{"compound": "Se₃Te₂Zn₅", "space_group": "#160", "system": "neutral Te self-interstitial (Teᵢ), 40-atom cell, from the pure elements", "method": "DFT (PBEsol)", "formation enthalpy [eV]": 2.68}
{"compound": "WMoSn", "space_group": "I4/mmm", "system": "neutral W vacancy, 30-atom cell, from the pure elements", "method": "HSE06 hybrid DFT", "remark": "doubtful: it includes the strain energy of another functional's geometry", "formation enthalpy [eV]": 4.23}
{"compound": "N₅Nb₃V₂", "space_group": "#187", "system": "neutral N vacancy (Vac_N) (next to 3 Nb and 3 V), 40-atom cell, from the pure elements", "method": "HSE06 hybrid DFT", "remark": "doubtful: it includes the strain energy of another functional's geometry", "formation enthalpy [eV]": 4.31}
{"compound": "GeSi₅Sn₆", "space_group": "#156", "system": "neutral F interstitial (Fᵢ), 36-atom cell, from the pure elements", "method": "DFT-LDA", "remark": "doubtful: it includes the strain energy of another functional's geometry", "formation enthalpy [eV]": -2.97}
{"compound": "MgHg3Se2Te2", "space_group": "Cmm2", "system": "neutral Hg interstitial, 32-atom cell, from the pure elements", "method": "DFT (PBEsol)", "remark": "doubtful", "formation enthalpy [eV]": 1.23}
{"compound": "CoGaLa₃S₇", "space_group": "#173", "system": "neutral S vacancy (V_S) (site 3 of 3), 24-atom cell, from the pure elements", "method": "AM05", "remark": "doubtful: it includes the strain energy of another functional's geometry", "formation enthalpy [eV]": 2.90}
{"compound": "Au₃GaInSn", "space_group": "#11", "system": "neutral Sn vacancy (V_Sn), 24-atom cell, from the pure elements", "method": "HSE06 hybrid DFT", "remark": "doubtful: it includes the strain energy of another functional's geometry", "formation enthalpy [eV]": 0.86}
{"compound": "Co6NiSi7", "space_group": "C2/m", "system": "neutral Co vacancy (site 2 of 3), 28-atom cell, from the pure elements", "method": "HSE06 hybrid DFT", "remark": "doubtful: it includes the strain energy of another functional's geometry", "formation enthalpy [eV]": 1.04}
{"compound": "As₇Ga₃In₄", "space_group": "#1", "system": "neutral In vacancy (V_In) (site 3 of 4), 28-atom cell, from the pure elements", "method": "MACE-MPA-0 (machine-learned potential)", "formation enthalpy [eV]": 1.96}
{"compound": "CsBiSTe", "space_group": "R3m", "system": "neutral Te vacancy, 28-atom cell, from the pure elements", "method": "PET-MAD-S 1.6+D3(BJ) (machine-learned potential)", "formation enthalpy [eV]": 2.20}
{"compound": "NbMoSi", "space_group": "Pnma", "system": "neutral Nb vacancy, 24-atom cell, from the pure elements", "method": "PET-OMAD-S (machine-learned potential)", "formation enthalpy [eV]": 3.22}
{"compound": "YHf5N6", "space_group": "C2/m", "system": "neutral Hf vacancy (site 1 of 3), 36-atom cell, from the pure elements", "method": "r2SCAN meta-GGA", "remark": "doubtful", "formation enthalpy [eV]": 1.65}